* tetragonal AgAu4 (I4/mmm), point defect Ag(Au) (q = 0) (next to 4 Ag and 8 Au), 25-atom cell, Ag-rich growth conditions: r2SCAN+SOC (remark: doubtful: it includes the strain energy of another functional's geometry) E_f -0.11 eV